Computed values

## (1 1 1) Gd₃Ni₆Al₂ surface in Im3̄m, #229
DFT (r2SCAN) results
E_surf: 1.63 J/m2

## BaZn(CN2)2 in Pbca, (010) surface
r2SCAN+rVV10 results
E_surf: 0.65 J/m2